| compound | space group | case | theory | result |
|---|---|---|---|---|
| K2ErTmTe4 | P2/m | - | r²SCAN+rVV10 | Te 5p orbital occupancy per atom 4.8; normalized first moment of the occupied Te 5p projected density of states about the VBM -1.83 eV |
| Tl3PbIn3I8 | R-3m | - | r²SCAN+rVV10 | In 5s orbital occupancy per atom 1.9; normalized first moment of the occupied In 5s projected density of states about the VBM -3.03 eV; In 5p orbital occupancy per atom 1.0; I 5p orbital occupancy per atom 5.2; normalized first moment of the occupied I 5p projected density of states about the VBM -2.43 eV |
| LaCuIn5 | P4/mmm | - | DFT (r2SCAN) | average QTAIM charge of La 1.24 e; average QTAIM charge of Cu -0.37 e; average QTAIM charge of In -0.18 e |
| IrPd2Al8 | C2/m | - | DFT (r2SCAN) | C11 228 GPa; C12 71.4 GPa; C13 85.6 GPa; C22 216 GPa; C23 115 GPa; C33 178 GPa |
| Cu4Au3Zn4 | Immm | - | DFT (r2SCAN) | resistivity–mean free path product along the worst axis 11.3 ×10⁻¹⁶ Ω m² |
| RbTlSnS3 | Cmcm | - | r²SCAN+rVV10 shifted to the HSE06 gap | theoretical absorption onset relative to the band gap 0.41 eV; direct absorption onset at α = 10 μm⁻¹ 2.61 eV; absorption coefficient at 589 nm from direct transitions 0.00 per μm; ideal solar cell efficiency for a 0.5 μm thick absorber with direct absorption only 10.7 % |
| BaZnTeO5 | C2/c | - | DFT (r2SCAN) | heat of formation -1.9 eV atom⁻¹ |
| Ba4Cu11Te8S2 | Pm | - | DFT (r2SCAN) | heat of formation -0.8 eV atom⁻¹ |
| K2ZrI2Br4 | C2/m | - | hybrid DFT (HSE06) | theoretical minimum direct band gap 3.36 eV; theoretical band gap in the presence of spin-orbit coupling 3.06 eV; theoretical direct gap Eg,dir with spin-orbit coupling included 3.06 eV |
| Sr2Zn(OH)6 | P21/c | - | r²SCAN shifted to the HSE06 gap | direct absorption onset at α = 1 μm⁻¹ 6.31 eV; theoretical absorption onset relative to the band gap 0.85 eV; direct absorption onset at α = 10 μm⁻¹ 6.94 eV; absorption coefficient at 589 nm from direct transitions 0.00 per μm; ideal solar cell efficiency for a 0.5 μm thick absorber with direct absorption only 0.0 % |
| Ba3SrMg | Pm-3m | - | DFT (r2SCAN) | density of states at the Fermi energy 0.94 per eV per atom |
| Y2Co3Ge | P63/mmc | - | DFT (r2SCAN) | Y local moment -0.27 μB; Co local moment 1.67 μB |
| Ac2AlRhO6 | Fm-3m | - | DFT (r2SCAN) | Ac 5f orbital occupancy per atom 0.4; normalized first moment of the occupied Ac 5f projected density of states about the VBM -3.63 eV; O 2p orbital occupancy per atom 4.9; normalized first moment of the occupied O 2p projected density of states about the VBM -3.69 eV |
| K3ThU2O9 | P3m1 | - | r²SCAN+U | net μ_spin (SOC) 0.94 μB per formula unit |
| NiRh2Se4 | C2/m | - | DFT (r2SCAN) | C46 6.5 GPa |
| BaNi2Rh | R-3m | - | DFT (r2SCAN) | Ni quadrupolar coupling constant CQ (absolute value) 3.58 MHz; highest Ni NQR frequency 1.79 MHz; main component Vzz of the EFG tensor at Rh -2.23 ×10²¹ V/m²; EFG asymmetry (Rh) 0.00 |
| NdZnSbO | P4/nmm | - | r²SCAN shifted to the HSE06 gap | long-wavelength refractive index 3.21; ion-clamped dielectric constant 10.3; refractive index at a wavelength of 589 nm 3.73; long-wavelength Δn 0.159; birefringence (λ = 589 nm) 0.332; direct absorption onset at α = 1 μm⁻¹ 2.61 eV |
| VW | P21/m | - | DFT (r2SCAN) | main component Vzz of the EFG tensor at V 0.87 ×10²¹ V/m²; EFG asymmetry (V) 0.80; V quadrupolar coupling constant CQ (absolute value) 1.10 MHz; highest V NQR frequency 0.219 MHz; main component Vzz of the EFG tensor at W -5.36 ×10²¹ V/m²; EFG asymmetry (W) 0.97 |
| Tl2RhF5 | C2/c | - | DFT (r2SCAN) | electron effective mass m* 2.30 m₀ |
| CsBa2SnS4 | Cmcm | - | r²SCAN+rVV10 | average Bader volume per Cs atom 41.0 Å³; average Bader volume per Ba atom 28.2 Å³; average Bader volume per Sn atom 21.9 Å³; average Bader volume per S atom 37.8 Å³ |
| LaNiPdGa2 | P4/nmm | - | DFT (r2SCAN) | average QTAIM charge of La 1.57 e; average QTAIM charge of Ni -0.54 e; average QTAIM charge of Pd -1.09 e; average QTAIM charge of Ga 0.03 e |
| Fe3Ir | Immm | Mössbauer signal from 193Ir nuclei | DFT (r2SCAN) | Ir Mössbauer isomer shift with respect to iridium metal 0.66 mm/s |
| Y3IrPt2In3 | P-62m | - | DFT (r2SCAN) | density of states at the Fermi energy 0.74 per eV per atom |
| FeIn2Te4 | I-42m | - | r²SCAN+rVV10 | main component Vzz of the EFG tensor at Te -28.9 ×10²¹ V/m²; EFG asymmetry (Te) 0.49 |